* NH3-assisted reaction of H2O with Si(OSiH3)3-F (a fluorinated SiO2 model cluster) that breaks the Si-F bond in aqueous solution, explicit solvation by 3 further H2O, 1 mol dm⁻³ etchant, associative mechanism as an alternative to the lowest route found: LC-ωPBE-D3(BJ)/SMD//B3LYP-D4 (remark: this method missed its lab check) Gibbs energy of activation at 25 °C taken as the largest increase from the reactants or any preceding minimum 54.5 kJ/mol
* HF-mediated Si–N bond cleavage in the Si(NH2)3-N(SiH3)2 cluster model of SiN_x in water, 3 additional explicit water molecules, 1 M etchant, associative mechanism: r²SCAN-D4/SMD//B3LYP-D4 (remark: this method missed its lab check; probably overstates the barrier, as another protonated group would leave first; ωB97M-V's Si-N barriers are far below those from measured etch rates) activation free energy at 25 °C (largest rise from the reactants or any earlier minimum, on or off the pathway) 66.2 kJ/mol, log10 of the reaction rate per bond in 1/s from the Eyring equation at 25 °C with 1 M etchant 1.2
* aqueous cleavage of the Si-C bond of Si(OH)3-CH2Cl (a cluster model of a low-k film, as made or after a plasma) by HF2⁻, 3 additional explicit water molecules, 1 M etchant, associative mechanism: LC-ωPBE-D3(BJ)/SMD//B3LYP-D4 (remark: this method missed its lab check) Gibbs energy of activation at 25 °C taken as the largest increase from the reactants or any preceding minimum 148.4 kJ/mol, log10 of the reaction rate per bond in 1/s from the Eyring equation at 25 °C with 1 M etchant -13.2
* aqueous cleavage of the Si-O bond of Si(C2H5)(OH)2-OSiH3 (a cluster model of a low-k film or a silane's monolayer) by water (helped by H3PO4), 3 additional explicit water molecules, 1 M etchant, associative mechanism: ωB97M-V/SMD//B3LYP-D4 (remark: this method missed its lab check) Gibbs energy of activation at 25 °C taken as the largest increase from the reactants or any preceding minimum 100.3 kJ/mol, log10 of the reaction rate per bond in 1/s from the Eyring equation at 25 °C with 1 M etchant -4.8, log_10 of the second-order transition-state theory rate constant per bond in M⁻¹ s⁻¹ (25 °C, dilute limit) -4.8
* aqueous cleavage of the In-N bond of [In(OH)3-NH2]⁻ (a cluster model of InN in an alkali) by HF with H3O⁺, extra explicit H2O: 3, etchant: 1 mol/L, preassociated, pathway: metal binds incoming ligand first: PBE0-D3(BJ)/SMD//B3LYP-D4 (remark: this method missed its lab check; the metal has fewer neighbors than in many solids, so may react far more easily than its film; the metal may hold too few waters; ωB97M-V's barriers on metals are below measured ones) Gibbs energy of activation at 25 °C taken as the largest increase from the reactants or any preceding minimum 45.4 kJ/mol, per-bond log10 TST rate (rate in s⁻¹) for 1 M preassociated etchant at T = 25 °C 4.8
* Si–O bond-breaking reaction in aqueous HF2⁻ etching of SiGe oxide, modeled by the SiF3-OGe(OH)3 cluster, etchant conc. 1 M, 3 added explicit waters, 2nd alternate to the lowest path located, associative type: r²SCAN-D4/SMD//B3LYP-D4 (remark: this method missed its lab check; rough, as a constrained structure stands in for a saddle) Gibbs energy of activation at 25 °C taken as the largest increase from the reactants or any preceding minimum 28.9 kJ/mol
* H3O⁺-assisted Si–O bond cleavage by HF in the low-k organosilicate cluster model Si(CH3)(OH)2-OSiH3 in aqueous solution, 3 more waters included explicitly, 1 mol dm⁻³ etchant with its components already associated, proceeds associatively: r²SCAN-D4/SMD//B3LYP-D4 (remark: this method missed its lab check) Gibbs energy of activation at 25 °C taken as the largest increase from the reactants or any preceding minimum 60.7 kJ/mol, per-bond log10 TST rate (rate in s⁻¹) for 1 M preassociated etchant at T = 25 °C 2.2
* HF-mediated Si–N bond cleavage in the Si(NH2)2F-NHSiH3 cluster model of SiN_x in water, 4 additional explicit water molecules, 1 M etchant, associative mechanism: PBE0-D3(BJ)/SMD//B3LYP-D4 (remark: this method missed its lab check; probably overstates the barrier, as another protonated group would leave first; ωB97M-V's Si-N barriers are far below those from measured etch rates) Gibbs energy of activation at 25 °C taken as the largest increase from the reactants or any preceding minimum 59.4 kJ/mol, log10 of the reaction rate per bond in 1/s from the Eyring equation at 25 °C with 1 M etchant 2.4
* the aqueous cleavage of the Si-Ge bond of SiH2(GeH3)-GeH3 (a cluster model of SiGe) by water (helped by F⁻), 3 further explicit waters, etchant at 1 mol/L, direct path with no adduct: PBE0-D3(BJ)/SMD//B3LYP-D4 (remark: this method missed its lab check; ωB97M-V's barriers for Ge and SiGe are far above those from measured etch rates) Gibbs energy of activation at 25 °C taken as the largest increase from the reactants or any preceding minimum 95.9 kJ/mol, log10 of the reaction rate per bond in 1/s from the Eyring equation at 25 °C with 1 M etchant -4.0
* rupture of the Si–N linkage of Si(OH)3–NHSiF3 (a molecular model of silicon nitride) by HF and H3O⁺ acting together in water, 3 more waters included explicitly, 1 mol dm⁻³ etchant with its components already associated, proceeds associatively: r²SCAN-D4/SMD//B3LYP-D4 (remark: this method missed its lab check; ωB97M-V's Si-N barriers are far below those from measured etch rates) Gibbs energy of activation at 25 °C taken as the largest increase from the reactants or any preceding minimum 50.0 kJ/mol, per-bond log10 TST rate (rate in s⁻¹) for 1 M preassociated etchant at T = 25 °C 4.0
* oxidative attack of H2SO5 on the Ge–Si bond of the Ge(SiH3)(OH)2–SiH3 cluster model of SiGe in water, microsolvated by 3 additional waters, 1 M etchant with its components preassociated, oxidation via a stepwise route: PBE0-D3(BJ)/SMD//B3LYP-D4 (remark: this method missed its lab check; a lower path may exist; ωB97M-V's barriers for Ge and SiGe are far above those from measured etch rates) Gibbs energy of activation at 25 °C taken as the largest increase from the reactants or any preceding minimum 79.1 kJ/mol, per-bond log10 TST rate (rate in s⁻¹) for 1 M preassociated etchant at T = 25 °C -1.1
* aqueous reaction of [B(OH)F2-F]⁻ with H2O, aided by HF, that breaks the B–F bond, 3 additional explicit water molecules, 1 M etchant, direct pathway without an adduct, not the lowest path found: DLPNO-CCSD(T)/CBS//B3LYP-D4 plus ωB97M-V/SMD solvation (remark: this method missed its lab check) Gibbs energy of activation at 25 °C taken as the largest increase from the reactants or any preceding minimum 90.2 kJ/mol
* Si(CH3)(OH)2-OSiH3 + H2O reaction (aqueous, H2SO4-assisted, Si-O cleavage, low-k OSG cluster model), associative alternative to the most favorable pathway found, 1 M etchant as a preformed complex, 3 added explicit waters: PBE0-D3(BJ)/SMD//B3LYP-D4 (remark: this method missed its lab check) Gibbs energy of activation at 25 °C taken as the largest increase from the reactants or any preceding minimum 84.4 kJ/mol
* the aqueous cleavage of the Si-Ge bond of Si(OSiH3)(GeH3)2-GeH3 (a cluster model of SiGe under its native oxide) by OH⁻, 3 further explicit waters, etchant at 1 mol/L, associative path: LC-ωPBE-D3(BJ)/SMD//B3LYP-D4 (remark: this method missed its lab check; rough, as its top isn't a saddle; ωB97M-V's barriers for Ge and SiGe are far above those from measured etch rates) Gibbs energy of activation at 25 °C taken as the largest increase from the reactants or any preceding minimum 38.4 kJ/mol, log10 of the reaction rate per bond in 1/s from the Eyring equation at 25 °C with 1 M etchant 6.1
* the aqueous cleavage of the Si-N bond of Si(OH)3-N(SiH3)2 (a cluster model of silicon nitride) by water (helped by H3PO4), 3 further explicit waters, etchant at 1 mol/L, associative path: ωB97M-V/C-PCM//B3LYP-D4 (remark: this method missed its lab check; ωB97M-V's Si-N barriers are far below those from measured etch rates) Gibbs energy of activation at 25 °C taken as the largest increase from the reactants or any preceding minimum 74.9 kJ/mol, log10 of the reaction rate per bond in 1/s from the Eyring equation at 25 °C with 1 M etchant -0.3
* the aqueous cleavage of the Si-N bond of Si(NHSiH3)3-NH2 (a cluster model of silicon nitride) by H2SO4, 3 further explicit waters, etchant at 1 mol/L, its parts already together, an alternative to the lowest path found, associative path: ωB97M-V/SMD//B3LYP-D4 (remark: this method missed its lab check; rough, as a constrained structure stands in for a saddle; ωB97M-V's Si-N barriers are far below those from measured etch rates) Gibbs energy of activation at 25 °C taken as the largest increase from the reactants or any preceding minimum 50.8 kJ/mol
* the aqueous cleavage of the Sb-O bond of Sb(OH)2-OSb(OH)2 (a cluster model of the native oxide of a III-V compound of Sb) by HF2⁻, 3 further explicit waters, etchant at 1 mol/L, an alternative to the lowest path found, associative path: ωB97M-V/C-PCM//B3LYP-D4 (remark: this method missed its lab check; rough, as a constrained structure stands in for a saddle) Gibbs energy of activation at 25 °C taken as the largest increase from the reactants or any preceding minimum 29.4 kJ/mol
* the aqueous cleavage of the Si-N bond of SiF3-NHSiH3 (a cluster model of silicon nitride) by water, 3 further explicit waters, in pure water, associative path: DLPNO-CCSD(T)/CBS//B3LYP-D4 plus ωB97M-V/SMD solvation (remark: this method missed its lab check; ωB97M-V's Si-N barriers are far below those from measured etch rates) Gibbs energy of activation at 25 °C taken as the largest increase from the reactants or any preceding minimum 30.8 kJ/mol, log₁₀(k_TST/s⁻¹) per bond (pure H₂O, 25 °C) 7.4
* oxidation of the Si–Si bond in the silicon cluster model SiH(SiH3)2-SiH3 by ClO⁻ in aqueous solution, 3 extra explicit waters, c(etchant) = 1 mol/L, oxidation in one step: r²SCAN-D4/SMD//B3LYP-D4 (remark: this method missed its lab check) Gibbs energy of activation at 25 °C taken as the largest increase from the reactants or any preceding minimum 37.8 kJ/mol, log10 of the reaction rate per bond in 1/s from the Eyring equation at 25 °C with 1 M etchant 6.2
* oxidative attack of H2O2 on the Si–Ge bond of the Si(OH)3–GeH3 cluster model of SiGe in water, 3 additional explicit waters, etchant concentration 1 mol L⁻¹, via a stepwise oxidation mechanism, not the lowest route located: PBE0-D3(BJ)/SMD//B3LYP-D4 (remark: this method missed its lab check; ωB97M-V's barriers for Ge and SiGe are far above those from measured etch rates) Gibbs energy of activation at 25 °C taken as the largest increase from the reactants or any preceding minimum 80.9 kJ/mol
* aqueous cleavage of the Si-O bond of Si(OH)2-O in the ring Si(OH)2O(SiH2O)2 (a cluster model of strained SiO2) by HF with H3O⁺, 3 more waters included explicitly, 1 mol dm⁻³ etchant with its components already associated, proceeds associatively: LC-ωPBE-D3(BJ)/SMD//B3LYP-D4 (remark: this method missed its lab check) Gibbs energy of activation at 25 °C taken as the largest increase from the reactants or any preceding minimum 65.5 kJ/mol, per-bond log10 TST rate (rate in s⁻¹) for 1 M preassociated etchant at T = 25 °C 1.3
* F⁻-promoted Ge–Si bond hydrolysis of the SiGe cluster model GeH2(SiH3)-SiH3 in water, 3 extra explicit H2O, [etchant] = 1 M, direct route, no adduct: r²SCAN-D4/SMD//B3LYP-D4 (remark: this method missed its lab check; rough, as its top isn't a saddle; ωB97M-V's barriers for Ge and SiGe are far above those from measured etch rates) Gibbs energy of activation at 25 °C taken as the largest increase from the reactants or any preceding minimum 176.0 kJ/mol, log10 of the reaction rate per bond in 1/s from the Eyring equation at 25 °C with 1 M etchant -18.0
* aqueous cleavage of the In-O bond of In(OH)2(H2O)-OZn(OH)(H2O)2 (a cluster model of an oxide of In, Ga, Zn or Sn, such as IGZO or ITO) by H3PO4, 3 additional explicit water molecules, 1 M etchant, pathway in which the metal first binds the incoming group: ωB97M-V/C-PCM//B3LYP-D4 (remark: this method missed its lab check; the metal has fewer neighbors than in many solids, so may react far more easily than its film; the metal may hold too few waters; ωB97M-V's barriers on metals are below measured ones; forms with a further bridge, which can be much lower, were left out) Gibbs energy of activation at 25 °C taken as the largest increase from the reactants or any preceding minimum 39.0 kJ/mol, log10 of the reaction rate per bond in 1/s from the Eyring equation at 25 °C with 1 M etchant 6.0
* breaking of the Ge–H bond in GeF3-H by aqueous HF2⁻, 3 additional explicit water molecules, 1 M etchant, associative mechanism: LC-ωPBE-D3(BJ)/SMD//B3LYP-D4 (remark: this method missed its lab check; ωB97M-V's barriers for Ge and SiGe are far above those from measured etch rates) Gibbs energy of activation at 25 °C taken as the largest increase from the reactants or any preceding minimum 60.5 kJ/mol, log10 of the reaction rate per bond in 1/s from the Eyring equation at 25 °C with 1 M etchant 2.2